DFT results

C17H16HgO2S2 (P21) by r²SCAN+rVV10 shifted to the HSE06 gap -> n (λ = 589 nm, E at 36° to a) 2.03, refractive index n along [010] at λ = 589 nm 2.09, n (λ = 589 nm, E at 33° to c) 2.15
KAgB2Br8 (R-3) by r²SCAN+rVV10 -> ΔE(VB1–VB2) 0.07 eV
HgNiF2 (Fdd2) by r²SCAN+U -> hole mass along the b-axis 0.30 m₀, hole effective mass along a 0.34 m₀, c-axis hole mass mh,c 0.65 m₀
Pr3Mn4Sn4 (Immm) by r²SCAN (remark: 4f levels left out) -> electronic density of states N(EF) with SO coupling 0.53 per eV per atom
MgScSe2 (P-3m1) by r²SCAN -> wavelength of the dip in reflectivity 590 nm, reflectivity at the dip wavelength 5 %
Sc2HfSe4 (Cmmm) by r²SCAN -> mean Sc Bader volume 11.1 Å3, mean Hf Bader volume 13.9 Å3, mean Se Bader volume 30.3 Å3
Zr5TaRu6 (Immm) by r²SCAN -> product of resistivity and electron mean free path along the least favourable axis 15.9 ×10⁻¹⁶ Ω m²
V4Ru5Ir (C2/m) by r²SCAN -> mean imaginary part of the interband dielectric function from 800 to 2500 nm 57
InZrTe (I4/mmm) by r²SCAN -> minimum In–In interatomic distance 2.87 Å, NN Zr–Te separation 3.04 Å
MgHfGa6 (P4/mmm) by r²SCAN -> ωp 6.13 eV, r.m.s. Fermi speed 8.42 ×10⁵ m/s, bulk resistivity × electron mean free path 12.0 ×10⁻¹⁶ Ω m², lowest plasma frequency ωp 6.03 eV, maximum Drude plasma frequency 6.33 eV, resistivity–mean free path product along the best axis 11.4 ×10⁻¹⁶ Ω m²
Pd4PtAg3 (C2/m) by r²SCAN -> imaginary dielectric function ε2 (interband only) at 0.5 eV 64, imaginary dielectric function ε2 (interband only) at 0.75 eV 42, imaginary dielectric function ε2 (interband only) at 1 eV 34, imaginary dielectric function ε2 (interband only) at 1.25 eV 28, imaginary dielectric function ε2 (interband only) at 1.5 eV 23, imaginary dielectric function ε2 (interband only) at 2 eV 16
NaHoCr2O8 (I-4m2) by r²SCAN shifted to the HSE06 gap -> refractive index n (λ → ∞) 2.11, optical permittivity ε_opt 4.44, real refractive index (589 nm) 2.20, birefringence Δn at long wavelengths 0.122, 589 nm birefringence 0.131, Abbe number 15